Calculated properties

[HSE06-D3(BJ)//r2SCAN+rVV10] Si0.5Ge0.5(100)(2×1) with two F per dimer (one on each atom), etch step F2(g) → F (on a further Ge and a further Si) + F (on the site's neighbour Si), with the surface's Ge-Si parted (the first reaction of F2 near the Ge-Si back bond of (*Ge)(*Si)(*SiF)GeF), at a site with one Ge that starts bonded to F at 1.75, Si at 2.40, Si at 2.47 and Ge at 2.44 Å, 1.22 nm² cell (remark: its k-points omit Γ, so the gap may be too wide; one random arrangement of the alloy; the saddle may be that of another motion): calculated gap of the thin slab with its surface states (at the transition state) = 1.82 eV
[HSE06-D3(BJ)//r2SCAN+rVV10] amorphous SiO2 with 4.1 × 10¹⁴ OH groups/cm², reaction O-H* + O-Nb(NtBu)(NEt2)2* → (O)2Nb(NtBu)(NEt2)* + HNEt2 (later ligand exchange; following O-H* + Nb(NtBu)(NEt2)3 → O-Nb(NtBu)(NEt2)2* + HNEt2; the grafted Nb is bonded to one O of the surface), 1.45 nm² supercell (remark: one patch of a glass that a learned potential made): calculated gap of the thin slab with its surface states (before the step) = 5.05 eV, highest occupied level of the slab (before the step, relative to vacuum) = -6.06 eV, lowest unoccupied level of the slab (before the step, relative to vacuum) = -1.01 eV, calculated gap of the thin slab with its surface states (at the transition state) = 5.04 eV
[HSE06-D3(BJ)//r2SCAN+rVV10] (110) surface of silicon with every outermost atom terminated by a single hydrogen atom, etch step (*Si)(*SiH)2SiF + H2O2(g) → (*Si)(*SiH)SiF(OH) + *SiH(OH) (H2O2 breaking the Si-Si chain bond), 1.25 nm² surface cell (remark: its k-points omit Γ, so the gap may be too wide): calculated gap of the thin slab with its surface states (before the step) = 2.51 eV, highest occupied level of the slab (before the step, relative to vacuum) = -5.69 eV, lowest unoccupied level of the slab (before the step, relative to vacuum) = -3.18 eV, calculated gap of the thin slab with its surface states (after the step, with any gaseous product gone) = 2.49 eV, highest occupied level of the slab (after the step, with any gaseous product gone, relative to vacuum) = -5.48 eV, lowest unoccupied level of the slab (after the step, with any gaseous product gone, relative to vacuum) = -2.99 eV
[HSE06-D3(BJ)//r2SCAN+rVV10] (111) surface of germanium with every outermost atom terminated by a single hydrogen atom, etch step (*Ge)SiI3 + HCl(g) → *GeH + SiI3Cl(g) (HCl breaking the last Si-Ge back bond), 1.25 nm² surface cell (remark: its k-points omit Γ, so the gap may be too wide): calculated gap of the thin slab with its surface states (before the step) = 1.82 eV, highest occupied level of the slab (before the step, relative to vacuum) = -5.10 eV, lowest unoccupied level of the slab (before the step, relative to vacuum) = -3.28 eV, calculated gap of the thin slab with its surface states (at the transition state) = 0.99 eV, calculated gap of the thin slab with its surface states (after the step, with any gaseous product gone) = 1.82 eV, highest occupied level of the slab (after the step, with any gaseous product gone, relative to vacuum) = -4.86 eV
[r2SCAN+rVV10] β-Si3N4(0001) surface with 6.0 NH2/nm² and 6.0 NH/nm², reaction N-TaCl4* + N2H4 → N-TaCl3(NHNH2)* + HCl (co-reactant's ligand exchange; following N-H* + TaCl5 → N-TaCl4* + HCl; the grafted Ta is bonded to one N of the surface; one surface proton has also moved), 1.50 nm² supercell: calculated gap of the thin slab with its surface states (before the step) = 2.48 eV